## ZrO₂ (polar orthorhombic, No. 29) doped with Si and Sn on 3.12% and 3.12% of the cation sites respectively, stress-free, one quasi-random Zr30SiSnO64 cell, uniform polarization reversal with oxygen crossing the cation planes, through Pbcm
r2SCAN+rVV10 results
V/N_cation at the transition state: 33.08 Å³
calculated bandgap energy (at the transition state): 4.18 eV